1. orthorhombic YMn3Ni2 (space group #38): DFT-r2SCAN shear modulus of elasticity 54.6 GPa, E 138 GPa, Poisson ratio (ν) 0.26, density 6.56 g/cc, bulk modulus B 95.9 GPa, universal elastic anisotropy index 0.26
2. tetragonal Ni7SnP2 (space group #139): DFT-r2SCAN shear modulus of elasticity 73.1 GPa, E 195 GPa, Poisson ratio (ν) 0.33, bulk modulus B 193 GPa, universal elastic anisotropy index 0.35
3. hexagonal YCo3GeB (space group #191): DFT-r2SCAN shear modulus of elasticity 110 GPa, E 276 GPa, universal elastic anisotropy index 0.08
4. tetragonal SrCu2Ga2 (space group #129): DFT-r2SCAN shear modulus of elasticity 23.6 GPa, E 63.5 GPa, Poisson ratio (ν) 0.35, universal elastic anisotropy index 1.0
5. tetragonal Ni2CuAgN (space group #123): DFT-r2SCAN shear modulus of elasticity 71.8 GPa, E 192 GPa, Poisson ratio (ν) 0.33, universal elastic anisotropy index 0.26
6. hexagonal CaRu3B2 (space group #191): DFT-r2SCAN shear modulus of elasticity 77.5 GPa, E 207 GPa, universal elastic anisotropy index 0.76
7. tetragonal Co2NiInN (space group #123): DFT-r2SCAN shear modulus of elasticity 55.2 GPa, E 152 GPa, universal elastic anisotropy index 2.7
8. Sr2PtAl7 (space group P-4m2): DFT-r2SCAN shear modulus of elasticity 23.5 GPa, E 63.3 GPa, universal elastic anisotropy index 1.2
9. rhombohedral Sc2CoNi3 (space group #166): DFT-r2SCAN shear modulus of elasticity 54.1 GPa, E 144 GPa, universal elastic anisotropy index 0.69
10. monoclinic BaAgN (space group #12): r²SCAN+rVV10 shear modulus of elasticity 17.3 GPa, E 46.1 GPa, Poisson ratio (ν) 0.33, bulk modulus B 42.8 GPa, universal elastic anisotropy index 0.35, B/G 2.60
11. SrNiN (space group P4/mmm): DFT-r2SCAN shear modulus of elasticity 49.6 GPa, E 126 GPa, Poisson ratio (ν) 0.28, density 5.19 g/cc, bulk modulus B 86.0 GPa, universal elastic anisotropy index 3.5